Computed values

[PBEsol ΔSCF on r²SCAN+rVV10 geometries] hydroxylated α-Al2O3(0001), with 5.1 terminal OH and 5.1 bridging OH per nm², surface Al atom (bonded to 4 O, and to Br of the adsorbate; 1.6 Å below the adsorbate-free surface's top heavy atom) beside reacted HBr (split into Br (on Al) and H (on O)), coverage 0.73 per nm² (remark: its lab check passed, but had no case like this; its calibration, in a metal, may not carry over; other products may be lower): Al 2p3/2 binding energy (referenced to the vacuum level of the adsorbate-free surface, calibrated to one measured line) = 80.02 eV
[r²SCAN molecular dynamics] monolayer WSe2, one impact of a neutral 25 eV H atom, polar angle 0°, impact parameter 0.51 Å relative to the outermost Se and 1.48 Å relative to W 1.7 Å below the top, 0 K, depth referenced to the highest host atom (negative above) (remark: the pseudopotentials make the closest collision's repulsion too low; one trajectory, not a mean): kinetic energy (KE) of the bombarding particle after 15.5 fs = 23.33 eV
[HSE06-D3(BJ)//r²SCAN+rVV10] InF3(01-12), reaction In(OH)* + 2 F* → In vacancy + InF2(OH)(g) at a top In atom (originally bonded to 6 F), 1.17 nm² cell (remark: not checked against measurements): energy cost of releasing the etch product from the surface into the gas phase = 5.01 eV
[HSE06 on r²SCAN+rVV10 geometries] Hf0.5Zr0.5O2 + 12.5 at.% Gd (cation basis), orthorhombic Pbca, antipolar, with 3.12% of O sites empty to balance the dopant charge, in-plane lattice fixed to the polar phase's (001) plane at 0% biaxial strain, most stable orientation of this phase, one Hf14Zr14Gd4O62 special quasirandom structure (remark: not checked against measurements; 4f levels left out): calculated band-gap energy (counting any defect levels) = 5.29 eV
[HSE06+D3(BJ)//r²SCAN+rVV10] Mn_2 on hydroxylated m-HfO2(-111) (2.3 terminal and 2.3 bridging OH groups per nm²), lowest-energy geometry found, no chemical reaction with the support (remark: the same calculation in r2SCAN+rVV10 missed its lab check; may include a change of the surface itself): Eb/n relative to isolated adatoms (positive = attractive) = 0.51 eV, detachment energy of one atom to an isolated adatom = 1.02 eV, cohesive energy per atom of the adsorbed cluster, including its bonding to the surface, vs. free atoms (positive = bound) = 1.49 eV
[RPBE//r²SCAN+rVV10] clean (100) surface of NiO, reaction NiCl2* + NH3(g) → NiCl2(NH3)* at a top Ni atom (originally bonded to 5 O), lateral cell area of 1.38 nm² (remark: not checked against measurements): reaction energy of the ligand uptake step = -0.39 eV
[DFT (PBEsol)] amorphous InGaZnO4 surface carrying 6.9 × 10¹⁴ OH/cm², band of the bend of OH bonded to Ga (one mode per cell) at the reacting site before the step O-H* + SiH3(NiPr2) → O-SiH3* + HNiPr2, lateral cell size 1.2 nm² (remark: not checked against measurements; one small patch, and a learned potential made the glass): IR band intensity per simulation cell (electric field along the surface normal) = 18 km/mol
[r²SCAN ΔSCF on r²SCAN+rVV10 geometries] hydroxylated α-cristobalite SiO2(101) (single silanols, 4.9 OH/nm²), C atom (in C3H9ClSbSiTe; bonded to 3 H and Si; one of 3 alike) of the adsorbed product of the step O-SbCl2* + Te(SiMe3)2 → O-SbCl(Te(SiMe3))* + SiMe3Cl (earlier: SbCl3 binds at O-H and loses Cl as HCl), coverage = 0.61/nm2 (remark: its lab check passed, but had no case like this; the product may have lower forms; less sure, as electrons probably drifted into a level that the hole pulls down): C 1s binding energy (referenced to the vacuum level of the adsorbate-free surface, calibrated to one measured line) = 289.43 eV
[DFT (PBEsol)] sulfur diffusing through bulk ruthenium (remark: the same calculation in r2SCAN missed its lab check): migration barrier of the S_Ru–V_Ru complex = 1.60 eV, migration barrier of the S interstitial or interstitialcy = 0.99 eV
[r²SCAN+rVV10] rearranged form of fluorinated wurtzite ZnO(10-10), with F, after adsorbing 4.5 HF per nm², removal of one surface atom as H2O(g), 1.34 nm² cell (remark: not checked against measurements; a rebuilt layer, which a real surface needn't reach; an upper bound): ΔE_removal at the most favorable site found, with any ligands drawn from the surface = 1.93 eV
[r²SCAN+rVV10] OH/H-terminated Si(100)-(2×1) (one of each per dimer, all OH on the same side of the dimer row), band of the Hf-N stretch of N bonded to two C and Hf (3 modes per cell) at the reacting site after the step O-H* + Hf(NEtMe)4 → O-Hf(NEtMe)3* + HNEtMe, lateral cell size 1.2 nm² (remark: the product may have lower forms): mean internuclear distance r of the bonds taking part in the stretch = 2.034 Å, axial component of the bond's Cartesian interatomic force constant = 18.0 eV/Å², weight of the assigned motion in the band = 33 %
[vdW-DF2] B2H6 adsorbed on θ-TaN(0001), with a full layer of NH in the places of the next N, coverage 1.12 per nm², intact (remark: not checked against measurements; an idealized termination): ΔE_ads (negative means binding) = -0.28 eV
[r²SCAN+rVV10] F-exchanged Ge(111):H (one H per top Ge atom) with 0.8 H per nm² converted to F, removal of one surface atom as GeF(g), lateral cell area of 1.25 nm² (remark: not checked against measurements; an upper bound): ΔE_removal at the most favorable site found, with any ligands drawn from the surface = 4.91 eV
[RPBE] Ga segregated at the Σ5 (210)[001] symmetric tilt grain boundary in bcc Mo, 1 solute atom per 0.89 nm² (remark: only its sign in r2SCAN was checked against measurements): Rice-Wang change in cleavage work per impurity atom (negative when embrittling), impurity at its minimum-energy site on either cleaved surface = -1.17 eV
[HSE06 hybrid DFT] O vacancy close to the Si(110)/SiO2 interface, 4.3 Å deep in amorphous SiO2 measured from interface 1, site bonded to 2 Si atoms, Fermi level at the VBM of Si, O2 molecules as reservoir (remark: one site in one model; not checked against measurements): formation energy, charge state +2 = 8.08 eV, formation energy, charge state +1 = 7.80 eV, formation energy, charge state 0 = 5.43 eV
[LAK on r²SCAN geometries] amorphous In-Ga-Zn oxide (In:Ga:Zn = 1:4:1), Zn atom (bonded to 4 O at 1.96 to 2.00 Å) (the higher in coupling of 2 such), defect-free, quenched sample 3 (remark: such values missed their lab check; a learned potential made the glass): QCC C_Q for Zn-67 = 19.0 MHz
[r2SCAN meta-GGA] Ta impurity at the Σ7 (321)[-111] symmetric tilt grain boundary of face-centered cubic Rh, Rh-site substitution at the loosest site, GB area per solute 0.81 nm² (remark: this method missed its lab check): impurity segregation energy with respect to the substitutional position in bulk Rh (negative = attractive) = 0.03 eV
[r²SCAN with semicore states] amorphous Ga-Zn oxide (Ga:Zn = 5:1), O atom (bonded to 2 Ga and 1 Zn at 1.79 to 2.20 Å), defect-free, quenched sample 3 (remark: such values missed their lab check; a learned potential made the glass): ¹⁷O QCC (C_Q) = -5.15 MHz
[r2SCAN meta-GGA] wurtzite GaN (P63mc), B on Ga's site next to Sc on Ga's site, charge 0, Cs symmetry, local vibrational mode: the 4th highest of 6, in a phonon gap (remark: its lab check passed, but had no case like this): harmonic frequency ω = 453 1/cm, harmonic vibrational frequency with the defect's ¹¹B replaced by ¹⁰B = 457 1/cm
[HSE06 hybrid DFT] Al8SbAs7 (#216), P on the As site (P_{As}), ordered alloy, 24g, Al×4 at 2.47 Å on average: sole stable charge state = 0.00 e
[ωB97M-V/SMD//B3LYP-D4] the aqueous oxidation of the Ga-P bond of Ga(OH)2(H2O)-PH2 (a cluster model of GaP) by HO2⁻, 3 further explicit waters, etchant at 1 mol/L, multistep oxidation (remark: this method missed its lab check; includes the metal's uptake of water; the metal may hold too few waters): electronic energy of the intermediate relative to the separated reactants (with the bond whole and no new group other than water on the metal after the oxidant has split) = -452.4 kJ/mol, Eel(TS2, Ga–P breaking and 2 H transfers) − Eel(separated reactants) = -375.0 kJ mol⁻¹
[DD-PBE0 on HSE06 geometries] hafnium zirconate (#7), Y on the Zr site neighboring Y on the Zr site (Y_{Zr}–Y_{Zr}), polar orthorhombic phase, Hf and Zr in alternate (001) planes, charge -1, spin 1/2, about C1 symmetry, nucleus: O with 2 Hf at 2.10 to 2.17 Å, 1 O at 2.38 Å and 1 Y at 2.40 Å, with the most spin (remark: this charge is never the stable one): isotropic hyperfine parameter a for ¹⁷O = -44.8 MHz, ¹⁷O anisotropic HFCC A_aniso (A∥ = A_iso + 2A_aniso) = -102 MHz, ¹⁷O quadrupolar coupling constant CQ = -11.2 MHz, ∫(ρ↑ − ρ↓) dV over the atom's Voronoi cell = 0.657 electrons
[rev-vdW-DF2] ZrI* decomposition into Zr* and I* on the Al-terminated (110) surface of D0₂₃-structured ZrAl3: transition-state Zr–I bond length for the bond being broken = 4.33 Å, imaginary frequency of the transition state (magnitude, rigid slab) = 21 1/cm, net Bader charge of the adsorbate at the transition state = -0.08 e, zero-point vibrational energy correction to the forward reaction barrier = -0.01 eV
[PBEsol ΔSCF on r²SCAN+rVV10 geometries] fluorine-terminated anatase TiO2(101) (5.2 terminal F/nm², 5.2 bridging F/nm²), C atom (bonded to H, O and 2 C) of intact adsorbed iPrOH, coverage = 0.86/nm2 (remark: its lab check passed, but had no case like this): C 1s binding energy (referenced to the vacuum level of the adsorbate-free surface, calibrated to one measured line) = 292.76 eV